DFT results

Ti2W2N3 in No. 139, neutral titanium monovacancy (V_Ti), 35-atom cell, μi = μi(pure element) by SevenNet-l3i5 (machine-learned potential) -> E_f 2.34 eV
Pt7AlGe2 in No. 139 by DFT (PBEsol) -> DOS near EF (about ±0.2 eV) 0.451 states/eV per atom, Hill shear modulus 61.69 GPa, Hill-averaged Young's modulus 169.2 GPa, second-order elastic constant C11 289.6 GPa, second-order elastic constant C12 191.6 GPa, second-order elastic constant C13 194.8 GPa
Ir (iridium) in No. 166, (0001)-oriented surface, t_film = 13.3 Å by hybrid DFT (HSE06) (remark: doubtful) -> workfunction 5.42 eV; vs experiment: Ir (fcc (A1), Fm-3m): work function 5.4 eV
InGaAs2 in No. 38, (110)-oriented surface, t_film = 8.7 Å by DFT (LDA) -> DOS near EF (about ±0.2 eV) 0.293 states/eV per atom